Computed values

a-SiO$_{2}$ with 4.1 surface OH sites per nm², band of the Si-O stretch of OH bonded to Si (mixed with the motion of the slab's own bonds; the lower in wavenumber of 2 such; one mode per cell) at the reacting site before the step O-H* + SiCl4 → O-SiCl3* + HCl, 1.5 nm² surface cell by r2SCAN+rVV10 (remark: one small patch, and a learned potential made the glass; less sure, as it couples to atoms that were held) => relative contribution of the named vibration to the band 60 %